First-principles data

Task: estimate the DFT-r2SCAN result for Mg3MoN3 in Cmcm, No. 63 (evaluated at temperature T = 300 K).
Answer: median free path (heat carriers) 45 nm, median speed (heat carriers) 4.1 km/s and median lifetime (heat carriers) 10 ps